{"compound": "Cu5Co2 (0 0 1)", "space_group": "C2/m, monoclinic", "system": "7.6 Å film", "method": "vdW-DF-cx", "vacuum work function [eV]": 4.3}
{"compound": "SnGeSeTe (0 1 0)", "space_group": "R3m, rhombohedral", "system": "10.4 Å film", "method": "HSE06 hybrid DFT", "calculated energy band gap [eV]": 0.6}
{"compound": "In2ZnAg2S5 (0 1 0)", "space_group": "Cm, monoclinic", "system": "7.9 Å film", "method": "r2SCAN meta-GGA", "electron affinity χ [eV]": 4.4}
{"compound": "InSe3", "space_group": "P1, triclinic", "method": "r2SCAN+D3(BJ)", "enthalpy of formation [eV/atom]": -0.4}
{"compound": "AgPdY2 (1 1 0)", "space_group": "P4/mmm, tetragonal", "system": "19.8 Å film", "method": "v2-sregTM", "vacuum work function [eV]": 3.4}
{"compound": "Zr2NbPd", "space_group": "P4/mmm", "method": "r2SCAN+SOC", "calculated energy band gap [eV]": 0.0}
{"compound": "Al2InNAs2 (11-20)", "space_group": "P3m1, trigonal", "system": "9.6 Å film", "method": "r2SCAN meta-GGA", "average nearest-neighbor distance [Å]": 2.178, "slab thickness d between the centres of the outermost atoms [Å]": 8.537, "minimum atomic pair distance r_min [Å]": 1.784}
{"compound": "Al3Ta5C", "space_group": "P-31m, trigonal", "method": "r2SCAN meta-GGA", "density of states within about 0.4 eV of the Fermi energy [states/eV per atom]": 0.374}
{"compound": "CuAgY", "space_group": "I4mm, tetragonal", "method": "PET-OMAD-S (machine-learned potential)", "frequency of the lowest Γ-point optical mode (negative values denote imaginary frequencies) [1/cm]": 120.7}
{"compound": "Sc4Ir7Ge6", "space_group": "Im-3m", "system": "La substituting for Sc, 1 in 8", "method": "rev-vdW-DF2", "remark": "doubtful: it includes the strain energy of another functional's geometry", "energy of substitution [eV]": 0.9}
{"compound": "AlCu2Mn Heusler alloy", "method": "HSE06 hybrid DFT", "calculated energy band gap [eV]": 0.0, "experiment": "band gap 0 eV (Heusler, metallic, no gap)"}
{"compound": "Si2Te3", "system": "Al at the Si position (Al_Si) (4-fold site) in a sheet, 1 in 16", "method": "DFT (PBEsol)", "energy of substitution [eV]": -0.3}
{"compound": "Al2GaFe5", "space_group": "I4/mmm, tetragonal", "method": "HSE06 hybrid DFT", "density of states within about 0.4 eV of the Fermi energy [states/eV per atom]": 0.349, "degree of spin polarisation around EF [%]": -33.49, "maximum site-projected spin moment [Bohr magnetons]": 2.784}
{"compound": "TlOsOCl4", "space_group": "C2/m, monoclinic", "method": "r2SCAN meta-GGA", "density of states within about 0.2 eV of the Fermi energy [states/eV per atom]": 0.408}
{"compound": "Sc2LaMg9", "space_group": "C2/m, monoclinic", "system": "neutral Mg vacancy (V_Mg) (10-fold site), 36-atom cell", "method": "BEEF-vdW", "density of states within about 0.4 eV of the Fermi energy [states/eV per atom]": 0.967}
{"compound": "LiBaP", "space_group": "P-6m2", "system": "neutral P vacancy, 54-atom cell, from the pure elements", "method": "PET-OMat-S (machine-learned potential)", "defect formation energy [eV]": 3.0}
{"compound": "InCuAg3", "space_group": "Pnma, orthorhombic", "method": "PET-OMAD-S (machine-learned potential)", "remark": "without LO-TO splitting", "highest phonon wavenumber at q = 0 (without LO–TO splitting) [1/cm]": 194}
{"compound": "CsRbCd2Sb2", "space_group": "P4mm", "system": "Na substituting for Cd, 1 in 8", "method": "r2SCAN meta-GGA", "lattice constant a [Å]": 4.962, "c [Å]": 8.888, "mean dopant–neighbour distance over the 4 closest atoms [Å]": 3.088, "per-atom volume change ΔV/V0 [%]": 0.809}
{"compound": "BiMg2N (11-20)", "space_group": "R-3m, rhombohedral", "system": "9.9 Å film", "method": "MS1", "calculated energy band gap [eV]": 0.0}
{"compound": "VLiSe2", "space_group": "R3m, rhombohedral", "system": "Fe at the vanadium position (Fe_V), 1 in 7", "method": "SevenNet-l3i5 (machine-learned potential)", "energy of substitution [eV]": 1.4}
{"compound": "AuMgBa2", "system": "(110) surface slab, about 8 Å thick (on the ordered crystal's own axes)", "method": "DFT-LDA", "density of states within about 0.2 eV of the Fermi energy [states/eV per atom]": 1.111}
{"compound": "TiSnS4", "space_group": "P21/c", "system": "(001) surface, 12.2 Å film", "method": "DFT (PBEsol)", "electron affinity χ [eV]": 5.3}
{"compound": "Zn2Cd3S2Te3", "space_group": "R3m, rhombohedral", "method": "DFT (PBEsol)", "elastic stiffness coefficient c44 [GPa]": 14.73, "Poisson's ratio (Hill)": 0.347, "vL (polycrystal) [km s⁻¹]": 3.622, "vt (polycrystal) [km s⁻¹]": 1.752, "Debye temperature from elastic constants [K]": 193.7}
{"compound": "Bi2SrBaLi2", "space_group": "C2/m, monoclinic", "method": "DFT (PBEsol)", "remark": "doubtful", "me* [m_0]": 0.33}